amorphous mixed oxide of indium, gallium and zinc in the atomic proportions 2:3:1, O atom (bonded to 1 In and 2 Ga; to 2 Ga without the defect; 2.55 Å from the defect) at interstitial H (charge -1; as H on metal; nearest metals Ga at 1.7 Å, Zn at 1.7 Å, Ga at 2.5 Å, In at 3.5 Å and In at 3.6 Å) by LAK on r2SCAN geometries (remark: such values missed their lab check; a learned potential made the glass; usually not the lowest form at this charge; includes a lasting rearrangement of the glass) -> C_Q (e²qQ/h) of ¹⁷O 5.97 MHz
amorphous InGaO_x (In/Ga = 2/1), O atom (bonded to 3 In; 2.33 Å from the defect) at an O vacancy (charge +2; the missing O was bonded to 3 In and 1 Ga; nearest metals In at 2.4 Å, Ga at 2.5 Å, In at 2.5 Å, In at 2.6 Å and Ga at 3.3 Å) by HSE06 on r2SCAN geometries (remark: such values missed their lab check; a learned potential made the glass; includes a lasting rearrangement of the glass) -> C_Q (e²qQ/h) of ¹⁷O 6.98 MHz
amorphous GaZnO_x (Ga/Zn = 5/1), O atom (bonded to 3 Ga; 3.18 Å from the defect) at an O vacancy (charge 0; the missing O was bonded to 3 Ga; nearest metals Ga at 1.6 Å, Ga at 1.7 Å, Ga at 2.1 Å, Zn at 2.8 Å and Ga at 3.0 Å) by LAK on r2SCAN geometries (remark: such values missed their lab check; a learned potential made the glass) -> C_Q (e²qQ/h) of ¹⁷O 3.39 MHz
amorphous InZnO_x (In/Zn = 2/1), O atom (bonded to 4 In; 3.53 Å from the defect) (the higher in coupling of 2 such) at interstitial H (charge +1; as a hydroxyl; nearest metals In at 2.6 Å, In at 2.7 Å, In at 2.8 Å, In at 2.9 Å and In at 3.0 Å) by HSE06 on r2SCAN geometries (remark: such values missed their lab check; a learned potential made the glass) -> C_Q (e²qQ/h) of ¹⁷O 2.94 MHz
amorphous GaZnO_x (Ga/Zn = 1/1), O atom (bonded to 2 Ga and 1 Zn; 3.25 Å from the defect) at an O vacancy holding one H (charge +1; as H on metal; the missing O was bonded to 1 Ga and 3 Zn; nearest metals Zn at 1.9 Å, Zn at 1.9 Å, Ga at 2.0 Å, Zn at 2.4 Å and Zn at 3.7 Å) by HSE06 on r2SCAN geometries (remark: such values missed their lab check; a learned potential made the glass; the sign means little, as η is near 1) -> C_Q (e²qQ/h) of ¹⁷O 4.54 MHz
amorphous In-Ga oxide (In:Ga = 1:5), O atom (bonded to 2 In and 1 Ga at 1.82 to 2.13 Å), defect-free, quenched sample 7 by r2SCAN meta-GGA (remark: such values missed their lab check; a learned potential made the glass) -> C_Q (e²qQ/h) of ¹⁷O 5.03 MHz, ηQ 0.12
amorphous GaZnO_x (Ga/Zn = 2/1), O atom (bonded to 2 Ga and 1 Zn at 1.85 to 1.93 Å), melt-quench model no. 8, without defects by HSE06 on r2SCAN geometries (remark: such values missed their lab check; a learned potential made the glass) -> C_Q (e²qQ/h) of ¹⁷O 5.56 MHz
amorphous Ga₂O₃ (a-Ga₂O₃), O atom (bonded to 3 Ga at 1.83 to 1.91 Å) (the 2nd highest in coupling of 5 such), melt-quench model no. 5, without defects by HSE06 on r2SCAN geometries (remark: such values missed their lab check; a learned potential made the glass) -> C_Q (e²qQ/h) of ¹⁷O 6.42 MHz
amorphous mixed oxide of indium, gallium and zinc in the atomic proportions 3:2:1, O atom (bonded to 1 In, 1 Ga and 1 Zn; 2.65 Å from the defect) at interstitial H (charge -1; as H on metal; nearest metals In at 1.8 Å, Ga at 2.5 Å, Zn at 2.7 Å, In at 3.0 Å and Ga at 3.1 Å) by LAK on r2SCAN geometries (remark: such values missed their lab check; a learned potential made the glass; usually not the lowest form at this charge) -> C_Q (e²qQ/h) of ¹⁷O 4.95 MHz
amorphous mixed oxide of indium, gallium and zinc in the atomic proportions 1:4:1, O atom (of a hydroxyl; neighbours Ga at 2.03 Å (which has 5 O), In at 2.22 Å (6 O), In at 2.23 Å (5 O); H at 0.963 Å; 0.96 Å from the defect) at interstitial H (charge +1; as a hydroxyl; nearest metals Zn at 2.4 Å, Ga at 2.5 Å, Ga at 2.5 Å, In at 2.7 Å and In at 2.8 Å) by r2SCAN meta-GGA (remark: such values missed their lab check; a learned potential made the glass) -> C_Q (e²qQ/h) of ¹⁷O -5.88 MHz, ηQ 0.21
InGaZnO₄ (amorphous, quench rate = 3 K/ps), O atom (bonded to 1 In and 2 Ga; 2.58 Å from the defect) at an O vacancy with one H 2.3 Å away (charge -1; as H on metal; the missing O was bonded to 2 In and 1 Ga; the metals nearest to the vacant site are Ga at 1.4 Å, In at 1.8 Å, In at 2.2 Å, Ga at 3.3 Å and Zn at 3.5 Å) by r2SCAN meta-GGA (remark: such values missed their lab check; a learned potential made the glass; metals trap two of the electrons, and in HSE06 such forms are almost never as stable as charge +1) -> C_Q (e²qQ/h) of ¹⁷O 6.35 MHz, ηQ 0.18
amorphous In-Ga-Zn oxide (In:Ga:Zn = 2:1:3), O atom (bonded to 1 Ga and 3 Zn at 1.86 to 2.09 Å), defect-free, quenched sample 4 by r2SCAN meta-GGA (remark: such values missed their lab check; a learned potential made the glass) -> C_Q (e²qQ/h) of ¹⁷O -1.94 MHz, ηQ 0.13
amorphous InGaO_x (In/Ga = 1/1), O atom (bonded to 1 In and 3 Ga; 2.95 Å from the defect) at an O vacancy holding two H (charge +2; as one H on metal and a hydroxyl; the missing O was bonded to 3 Ga; nearest metals Ga at 1.9 Å, Ga at 2.0 Å, Ga at 2.4 Å, In at 3.3 Å and Ga at 3.3 Å) by LAK on r2SCAN geometries (remark: such values missed their lab check; a learned potential made the glass) -> C_Q (e²qQ/h) of ¹⁷O -3.16 MHz
amorphous InGaO_x (In/Ga = 1/2), O atom (bonded to 1 In and 2 Ga at 1.85 to 2.16 Å), melt-quench model no. 5, without defects by r2SCAN meta-GGA (remark: such values missed their lab check; a learned potential made the glass) -> C_Q (e²qQ/h) of ¹⁷O 5.53 MHz, ηQ 0.78